Computed values

Formula	System	Functional	Remark	Result
surface reaction MoCl4_ads → MoCl3_ads + Cl_ads on Mo(110) with 7.1 × 10¹⁴ cm⁻² of preadsorbed NH	1.12 nm² surface supercell	harmonic transition-state theory on rev-vdW-DF2	this method missed its lab check on clean surfaces' barriers; the layer rearranges into a higher form than its reference, and a lower one may exist; it may split as it lands; the layer has a lower arrangement that the search missed; the barrier may be far too high, as the path may not begin at the reactant's lowest pose; the search may have missed a lower arrangement of the layer; may be too fast, as any rise to the separated fragments isn't counted	log10 of the forward rate constant in s⁻¹ at 200 °C 8.7; log10 of the forward rate constant in s⁻¹ at 300 °C 9.4; log10 of the forward rate constant in s⁻¹ at 400 °C 9.9
the reaction CH3CHO* → CH3CO* + H* on Rh(111)	-	harmonic transition-state theory on rev-vdW-DF2	this method missed its lab check on barriers; the saddle is mainly another motion than the bond's breaking	log10 of the forward rate constant in s⁻¹ at 200 °C 11.5; log10 of the forward rate constant in s⁻¹ at 300 °C 11.9; log10 of the forward rate constant in s⁻¹ at 400 °C 12.2; log10 of the backward rate constant in site⁻¹ s⁻¹ at 300 °C and unit coverages 4.4; log10 of the reactive sticking probability at 300 °C 0.0
c-[C(CHC)CH(O)CHCHCHCH]* + O* → c-[C(CHC)CH(O)CHCCHCH]* + OH* on Ru(10-11)	-	harmonic transition-state theory on RPBE//rev-vdW-DF2	-	log10(k_f/s⁻¹) at 200 °C, per site at unit coverages -2.1; log10(k_f/s⁻¹) at 300 °C, per site at unit coverages 0.6; log10(k_f/s⁻¹) at 400 °C, per site at unit coverages 2.4; log10 of the backward rate constant in site⁻¹ s⁻¹ at 300 °C and unit coverages 4.8
reaction of adsorbed Al(N(CH3)2)2 with adsorbed RhCl3 to give adsorbed Al(N(CH3)2)2Cl and RhCl2 on the Al/Rh-terminated (110) surface of RhAl	-	harmonic transition-state theory on optB88-vdW//rev-vdW-DF2	the same calculation in rev-vdW-DF2 missed its lab check on barriers; the path may rise further; only an estimate, as no saddle converged	log10(k_f/s⁻¹) at 200 °C, per site at unit coverages 11.0; log10(k_f/s⁻¹) at 300 °C, per site at unit coverages 11.4; log10(k_f/s⁻¹) at 400 °C, per site at unit coverages 11.7; log10 of the backward rate constant in site⁻¹ s⁻¹ at 300 °C and unit coverages 1.6
the reaction Al(CH3)3I* + TiI3* → Al(CH3)2I* + Ti(CH3)I3* on Al-terminated γ-TiAl(110)	-	harmonic transition-state theory on optB88-vdW//rev-vdW-DF2	the same calculation in rev-vdW-DF2 missed its lab check on barriers; the saddle is only one stage's, and another may be higher; a lower minimum lies just before the saddle; DFT didn't follow the whole path; a reactant or product has no intact minimum	log10(k_f/s⁻¹) at 200 °C, per site at unit coverages 10.9; log10(k_f/s⁻¹) at 300 °C, per site at unit coverages 11.1; log10(k_f/s⁻¹) at 400 °C, per site at unit coverages 11.2
reaction SiF* + H* → HF* + Si* on Si-terminated C49-TiSi2(021) (axes a < c < b)	-	harmonic transition-state theory on RPBE//rev-vdW-DF2	-	log10(k_f/s⁻¹) at 200 °C, per site at unit coverages -9.2; log10(k_f/s⁻¹) at 300 °C, per site at unit coverages -5.3; log10(k_f/s⁻¹) at 400 °C, per site at unit coverages -2.5; log10 of the backward rate constant in site⁻¹ s⁻¹ at 300 °C and unit coverages 7.2
the reaction HI* → H* + I* on Si-terminated hexagonal MoSi2(10-11)	-	harmonic transition-state theory on RPBE//rev-vdW-DF2	-	log10 of the forward rate constant in s⁻¹ at 200 °C 11.1; log10 of the forward rate constant in s⁻¹ at 300 °C 11.2; log10 of the forward rate constant in s⁻¹ at 400 °C 11.3; log10 of the reactive sticking probability at 300 °C -4.3
the reaction PH3* → PH2* + H* on Al/Co-terminated CoAl(110)	-	harmonic transition-state theory on RPBE//rev-vdW-DF2	the saddle is mainly another motion than the bond's breaking	log10 of the forward rate constant in s⁻¹ at 200 °C 10.8; log10 of the forward rate constant in s⁻¹ at 300 °C 11.0; log10 of the forward rate constant in s⁻¹ at 400 °C 11.1; log10 of the backward rate constant in site⁻¹ s⁻¹ at 300 °C and unit coverages 2.7; log10 of the reactive sticking probability at 300 °C 0.0